Simulation summary

monoclinic HfO2 in P21/c, monoclinic, Cu interstitial defect neighboring S on the O site (Cu_{i}–S_{O})
functional: HSE06
remark: the host may rearrange around S_O–Cu_i(+8); S_O–Cu_i(+8) may not be converged; the host may rearrange around S_O(+6); S_O(+6) may not be converged; a level of S_O–Cu_i may be missing
binding energy (positive if they attract) (S_O(+6) + Cu_i(+2) → S_O–Cu_i(+8)): -2.25 eV